Q: What does DFT-r2SCAN give for an O atom (bonded to 2 In and 2 Zn; 3.37 Å from the defect) at an O vacancy (charge +2; the missing O was bonded to 1 In, 1 Ga and 2 Zn; nearest metals Zn at 1.6 Å, In at 2.3 Å, Zn at 2.3 Å, Ga at 2.7 Å and In at 3.4 Å) in a-InGaZnO4 (cooling rate 270 K/ps) (remark: not checked against measurements; a learned potential made the glass; without the cell's charged background, about 0.2 eV higher per unit of positive charge; with the core hole its sign may differ)?
A: The initial-state O 1s binding-energy shift (relative to its element's mean in the defect-free film) is -0.03 eV and the initial-state O 1s binding-energy shift (relative to the same atom without the defect) is 0.25 eV.